According to rev-vdW-DF2, Si2H6 on I-precovered Mo(321) (6.3 I/nm²) (1.11 nm² cell) (remark: this method missed its lab check on clean surfaces; the layer rearranges into a higher form than its reference, and a lower one may exist; an adsorbate has partly split; an adsorbed state may be short-lived; it may split as it lands) has an adsorption energy, with more negative values meaning stronger binding of -1.66 eV and a change in adsorption energy relative to the clean surface (positive = weaker binding) of 1.09 eV.
At the PBEsol on r²SCAN geometries level, an Os_i center in Ni2Si (Pnma) (remark: not checked against measurements; it pushes an atom of Ni off its site) shows a solution energy of Os relative to bulk Os of 3.87 eV.
At the DD-PBE0 on HSE06 geometries level, the Pt_Si-Sb_Si associate in diamond cubic Si (Fd-3m) (charge 0, spin 1/2, about Cs symmetry, nucleus: Si with 4 Si at 2.35 to 2.37 Å, 5.94 Å from the atom with the most spin, mean of 2 alike) (remark: the isotropic part lacks core polarization) shows a ²⁹Si Fermi contact term of -22.2 MHz and an axial spin-dipolar term b of the ²⁹Si A-tensor (A∥ = a_iso + 2b) of -2.56 MHz.
According to HSE06-D3(BJ)//r²SCAN+rVV10, the reaction C2H5* → H* + C2H4(g) (β-hydride elimination; the group's β H atom goes to the Si atom that bore the alkyl) at the two atoms of one dimer (Si-C2H5 and Si-H) on 3C-SiC(001)-2×1, otherwise covered with H (1.52 nm² cell) (remark: not checked against measurements; a lower path may exist; other bonds change too) has a forward activation energy of 3.67 eV and a reverse barrier from the adsorbed products of 0.68 eV.